| compound | system | theory | remark | result |
|---|---|---|---|---|
| pristine (001) facet of m-HfO₂ | C atom (bonded to O and 2 C, and to O of the surface) of intact adsorbed hexafluoroacetylacetone (enol), at a coverage of 0.95/nm² | r²SCAN+rVV10 | the surface is metastable, as it has a lower form; at best metastable, as a reacted form is lower; a bond of the surface opens | r(C-O) 1.47 Å; lower end of the C–C bond-length range 1.50 Å; longest C–C bond 1.54 Å; C(adsorbate)-O(surface) bond distance 1.35 Å; height above the topmost non-hydrogen atom of the adsorbate-free surface 1.2 Å |
| hydroxylated hexagonal La2O3(0001), with 10.0 OH per nm² | C atom (bonded to O and 2 C, and to O of the surface) of intact adsorbed acetylacetone (enol), coverage 0.83 per nm² | r²SCAN+rVV10 | one of several forms of this termination; the surface is metastable, as it has a lower form; at best metastable, as a reacted form is lower; a bond of the surface opens | r(C-O) 1.45 Å; lower end of the C–C bond-length range 1.52 Å; longest C–C bond 1.53 Å; C(adsorbate)-O(surface) bond distance 1.40 Å; height above the topmost non-hydrogen atom of the adsorbate-free surface 0.9 Å |
| bare cubic TaN(100), distorted | C atom (bonded to O and W; one of 4 alike) of intact adsorbed W(CO)6, coverage 0.65 per nm² | r²SCAN+rVV10 | the thin slab distorts; the surface is metastable, as it has a lower form; a lower magnetic state wasn't used | r(C-O) 1.15 Å; r(C-W) 2.02 Å; height above the topmost non-hydrogen atom of the adsorbate-free surface 3.8 Å |
| bare Ir(111) | C atom (in CO; bonded to O, and to Ir of the surface) of the adsorbed product of the step W(CO)6 → W(CO)5* + CO*, coverage 0.98 per nm² | r²SCAN+rVV10 | the product may have lower forms | r(C-O) 1.15 Å; C(adsorbate)-Ir(surface) bond distance 1.84 Å; height above the topmost non-hydrogen atom of the adsorbate-free surface 2.0 Å |
| bare anatase TiO2(101) | C atom (bonded to O and W; one of 6 alike) of intact adsorbed W(CO)6, coverage 0.86 per nm² | r²SCAN+rVV10 | - | r(C-O) 1.14 Å; r(C-W) 2.06 Å; height above the topmost non-hydrogen atom of the adsorbate-free surface 4.5 Å |